1. Cs₂HfBr₅I (I4mm), -1% biaxial strain in the (110) plane: DFT (PBEsol) calculated smallest direct gap 2.579 eV
2. Mn₆C (P3̄1m): MS-PBEl formation energy 0.23 eV per atom
3. Pt₂ZnGe₂ (P3̄m1): DFT (PBEsol) density 12.02 g/cm³, mean distance to the nearest neighbour 2.554 Å, lattice constant a 4.305 Å, lattice constant c 5.174 Å, mean distance from the Ge site to its 11 nearest neighbours 2.833 Å
4. CoPt4Ni3Si4 (Pm), +3% biaxial strain in the (001) plane: TASK calculated band gap 0.00 eV
5. Ti₂ReS₃Se₃ (Cm), on the lattice of Hf2ReS3Se3: r²SCAN+rVV10 mean distance to the nearest neighbour 2.484 Å, mean distance from the Ti site to its 6 nearest neighbours 2.517 Å
6. Ca₄BiTe₂Br (Cccm): PET-OMat-S+D3(BJ) (machine-learned potential) bulk modulus 38 GPa
7. Cs₃TaO₄ (Imm2): PET-MAD-S 1.6+D3(BJ) (machine-learned potential) lowest optical phonon at the zone centre (negative if imaginary) -52.71 cm⁻¹
8. MgCd2HgS4 (I-42m): r2SCAN meta-GGA formation energy -0.86 eV per atom
9. Pd2TeSe6 (P-31m): HSE06 hybrid DFT (remark: doubtful) density of states within about 0.2 eV of the Fermi level 0.329 states/eV per atom
10. TiGeO₄ (I4̄): r2SCAN meta-GGA electron effective mass 1.97 electron masses
11. ordered Co₂AlSi₁.₅Ge₀.₅ (Cm), at 15 GPa: r2SCAN meta-GGA density of states within about 0.2 eV of the Fermi level 0.264 states/eV per atom
12. MnCo₃Al₂ (P3̄m1), +3% uniaxial strain along [0001], other dimensions held: AM05 magnetic moment 0.69 μB per atom
13. KTlAu₂I₄ (I222), -3.6% biaxial strain in the (010) plane: HSE06 hybrid DFT longest distance from Tl to its first shell of neighbours 4.411 Å, strain normal to the (010) plane 3.379 %
14. ordered Hf₀.₂₅Zr₀.₇₅CoPtIn (P4̄3m), spins up-up-down-down: r2SCAN meta-GGA magnetic moment 0.00 μB per atom
15. ZnRhTe (F4̄3m): PBEsol+SOC calculated band gap 0.00 eV
16. mercury(II) oxide (HgO) (Pm3̄m): WC density of states within about 0.2 eV of the Fermi level 0.485 states/eV per atom, mean Fermi velocity 1.839 10⁵ m/s
17. PbBiAsS₅ (P1̄): r2SCAN meta-GGA volume 26.0 Å³ per atom
18. ordered La₂Hf₀.₅Zr₀.₅O₅ (Amm2): rSCAN (remark: doubtful) hole mass (harmonic mean over directions) 1.854 m_e
19. Pd3PtCu4 (P4/mmm), P4/mmm order with 50% unlike pairs: vdW-DF-cx (remark: doubtful: it includes the strain energy of another functional's geometry) energy relative to the Im-3m order 3.206 meV/atom
20. CuAl₃P₂S₂ (P4̄m2): r2SCAN meta-GGA elastic constant C13 68.62 GPa, elastic constant C33 122.8 GPa, elastic constant C44 55.35 GPa, Poisson's ratio (Hill average) 0.290, longitudinal speed of sound in a polycrystal 7.133 km/s, transverse speed of sound in a polycrystal 3.878 km/s
21. Ga2TeS (P4/mmm), on the lattice of Al2TeS: r2SCAN meta-GGA lowest optical phonon at the zone centre (negative if imaginary) -138.6 cm⁻¹
22. Cd₂HgBeTe₄ (Cm): r2SCAN meta-GGA formation energy -0.40 eV per atom
23. Hf₂Ti₂SnS₁₀ (C2/m), at 2 GPa: r²SCAN+D3(BJ) calculated band gap 0.46 eV
24. C₄H₁₂Br₄CuN₂ (C2/c), at 9 GPa: HSE06+D3 calculated band gap 1.85 eV